Computed values

crystal  symmetry  system  method  remark  surface energy [J/m2]
titanium molybdenum nitride (Ti5MoN6)  No. 12  (100) surface, thickness t = 8.9 Å  BLYP  doubtful: it includes the strain energy of another functional's geometry  2.18
eta-AuSn4 (001) surface  No. 68  thickness t = 13.0 Å  PBEsol  -  0.61
Ti2MoAl  Fm-3m  (110) surface, 8.9 Å film  PBEsol  -  2.25
Cd2SSe (10-10) surface  No. 186  thickness t = 7.3 Å  PET-OMAD-S (machine-learned potential)  -  0.40
indium gallium aluminum nitride (InGaAl2N4)  No. 82  (100) surface, thickness t = 11.3 Å  r2SCAN+D3(BJ)  -  3.10
InGa2As3  Cmc21  (010) surface, 7.1 Å film  PET-OMAD-S (machine-learned potential)  -  0.52
rocksalt PbSe (001) surface  -  thickness t = 15.3 Å  PET-OMat-S (machine-learned potential)  -  0.18
Fe2PtNi intermetallic  No. 47  (110) surface, thickness t = 8.6 Å  PBE  -  1.87